compound, symmetry, case, method, result
Ga2Al3As5, Imm2, -, PBEsol, arithmetic mean of the Voigt and Reuss shear moduli 40.80 GPa; Hill Young's modulus EH 102.8 GPa; Poisson's ratio (Voigt–Reuss–Hill average) 0.259; Vickers hardness predicted by an empirical model 6.160 GPa; aggregate compressional wave velocity VP 5.388 km s⁻¹
trigonal RaMgPH, P3m1, -, AK13, ε∞ (isotropic average) 5.587; polarization-averaged long-wavelength refractive index 2.364; birefringence (ne − no) -0.063
YGa3Al2, P-3m1, -, HSE06, DOS near EF (about ±0.2 eV) 0.192 states/eV per atom
PbO2, C2/m, +1% uniaxial strain along [010], r2SCAN, minimum optical phonon frequency ω_min at the Γ point (imaginary modes negative) 76.08 cm^-1